Calculated properties

[PBEsol on HSE06 geometries] wurtzite AlN [P63mc], Pd on Al's site, charge -2, spin 1/2, about Cs symmetry, nucleus: Al with 4 N at 1.82 to 1.91 Å, 3.11 Å from the atom with the most spin, mean of 2 alike: aluminum-27 nuclear quadrupole coupling eQV_zz/h = -5.22 MHz, net unpaired spin inside the atomic Voronoi polyhedron = 0.009 electrons
[HSE06 hybrid DFT] alpha-alumina [#167], Cl_{O}–Zr_{Al} pair, charge 0, spin 1, about C1 symmetry, nucleus: Al with 5 O at 1.77 to 2.04 Å and 1 Cl at 2.11 Å, 4.0 Å from the atom with the most spin (remark: the ground state is unsure): aluminum-27 nuclear quadrupole coupling eQV_zz/h = -6.79 MHz, EFG asymmetry (Vxx − Vyy)/Vzz = 0.67, net unpaired spin inside the atomic Voronoi polyhedron = 0.020 electrons, spin-up minus spin-down s occupation in the atom's PAW sphere = 0.007 electrons, spin-up minus spin-down p occupation in the atom's PAW sphere = 0.007 electrons, d-projected spin magnetization within the atom's PAW sphere = 0.003 electrons